Crystal  Symmetry  System  Functional  Remark  Formation energy per atom [eV/atom]
BaCa2ScTi2O9  P-3m1  -  SevenNet-0 (machine-learned potential)  -  -3.02
CsRh2As2  I4/mmm  -  PET-OMat-S (machine-learned potential)  -  -0.62
SrCa2As2P  Amm2, orthorhombic  -  r²SCAN  -  -1.27
La3YAg4O4  I4mm  -  GGA-PBEsol  -  -2.03
ZrTaW2C4  P2_1/m, monoclinic  -  GGA-PBEsol  -  -0.37
CsRbBi2S4  C2, monoclinic  -  r²SCAN  -  -0.87
Ag2ZnGeSe3Te  Amm2, orthorhombic  -  HSE  doubtful: it includes the strain energy of another functional's geometry  -0.32
CsCO3  R-3c, rhombohedral  -  GGA-PBEsol  -  -1.43
Cu3SbTe2Se2  C2, monoclinic  -  PET-OMAD-S (machine-learned potential)  -  -0.08
LaYAsSb  R3m  -  GGA-PBEsol  -  -1.38
Pb4CdS3Se2  I4mm, tetragonal  -  TPSS  doubtful: it includes the strain energy of another functional's geometry  -0.56
Sc9Bi3C2N  P-3m1, trigonal  -  PET-OMat-S (machine-learned potential)  -  -0.78
ErSeO3Cl  Pnma, orthorhombic  -  GGA-PBEsol  -  -1.99
Pt5Pd  P4/mmm, tetragonal  -  r2SCAN-L  doubtful: it includes the strain energy of another functional's geometry  0.00
potassium lanthanum sulfide  R-3m, rhombohedral  -  mBEEF  doubtful: it includes the strain energy of another functional's geometry  -2.19
Ag2SiSeTe2  Cmc21  -  vdW-DF3-opt1  doubtful: it includes the strain energy of another functional's geometry  -0.03
TaW2Mo  F-43m, cubic  -  r2SCAN+SOC  -  -0.11
Ca2GeS4  Fddd, orthorhombic  -  HSE  -  -1.46
SrPt2In2  P2_1/m, monoclinic  -  r2SCAN+SOC  doubtful: it includes the strain energy of another functional's geometry  -0.78
ordered Hf0.2Zr0.8Se2  C2/m, monoclinic  free-standing 2D crystal, 1-layer-thick film  optB88-vdW  doubtful: it includes the strain energy of another functional's geometry  -1.32
W6Ni7  R-3m, rhombohedral  -  GGA-PBEsol  -  -0.05
Hf3Co2NiSi3  P3m1, trigonal  -  GGA-PBEsol  -  -0.49
ScNi2Ag  P4/mmm  -  GGA-PBEsol  -  -0.30
YWN3  Ama2, orthorhombic  -  MACE-MPA-0 (machine-learned potential)  -  -1.02
Ga6AsP5  R3, rhombohedral  -  r²SCAN  -  -0.50
PdPb2  I4/mcm, tetragonal  -  r²SCAN  -  -0.23
Ca4PtAu  P4/mmm, tetragonal  -  mBEEF  doubtful: it includes the strain energy of another functional's geometry  -0.67
BeCu  Pm-3m  -  r²SCAN  -  -0.12
CaAgF4  I4/mcm, tetragonal  -  GGA-PBEsol  -  -2.52
carlfriesite (CaTe3O8)  -  -  r²SCAN  -  -1.54
SrPd2Ga3  P6/mmm, hexagonal  -  GAM  -  -0.56
NaSrBi  P-62m, hexagonal  -  PBEsol+D3(BJ)  doubtful: it includes the strain energy of another functional's geometry  -0.77